| compound | space group | method | bulk elastic modulus [GPa] |
|---|---|---|---|
| Pb2ScLiO6 | No. 146 | MACE-MPA-0 (machine-learned potential) | 89 |
| RhCr | No. 38 | DFT-PBEsol | 283 |